| Formula | Case | Method | Remark | Result |
|---|---|---|---|---|
| initially bare α-Al2O3(0001), after adsorbing 0.7 HCl per nm² | 1.37 nm² cell | r2SCAN+rVV10 | from a provisional projection | back-bond strength as mean ICOHP before modification, O–Al bonds that stay intact at surface O bonding to 1 added H -5.83 eV; bond-averaged ICOHP for intact back bonds from surface O with 1 added H to neighboring Al, after modification -4.03 eV |
| bare RuAl(110) following bromine adsorption, 1.0 × 10¹⁴ cm⁻² Br added | 1.00 nm² surface cell | r2SCAN+rVV10 | from a provisional projection; r2SCAN+rVV10's magnetism here may be an artefact | back-bond strength as mean ICOHP before modification, Ru–Al bonds that stay intact at surface Ru bonding to 1 added Br -1.94 eV; bond-averaged ICOHP for intact back bonds from surface Ru with 1 added Br to neighboring Al, after modification -1.82 eV |
| clean Al(100) surface after uptake of 12.6 Cl atoms/nm² | 1.27 nm² surface cell | r2SCAN+rVV10 | a rebuilt layer, which a real surface needn't reach; from a provisional projection | initial-state average ICOHP of the back bonds to Al left unbroken, for surface Al that gains 1 added Cl neighbors -1.97 eV; post-modification mean ICOHP of surviving Al-Al back bonds at surface Al bonded to 1 added Cl -2.16 eV |
| bare AlN(10-10) following chlorine adsorption, 13.0 × 10¹⁴ cm⁻² Cl added | 0.93 nm² surface cell | r2SCAN+rVV10 | a rebuilt layer, which a real surface needn't reach; from a provisional projection | back-bond strength as mean ICOHP before modification, N–Al bonds that stay intact at surface N bonding to 1 added Cl -6.81 eV; bond-averaged ICOHP for intact back bonds from surface N with 1 added Cl to neighboring Al, after modification -5.23 eV |
| initially bare NiAl(110), after adsorbing 8.7 S per nm² | 0.92 nm² cell | r2SCAN+rVV10 | a rebuilt layer, which a real surface needn't reach; from a provisional projection | back-bond strength as mean ICOHP before modification, Ni–Al bonds that stay intact at surface Ni bonding to 2 added S -1.55 eV; bond-averaged ICOHP for intact back bonds from surface Ni with 2 added S to neighboring Al, after modification -1.28 eV |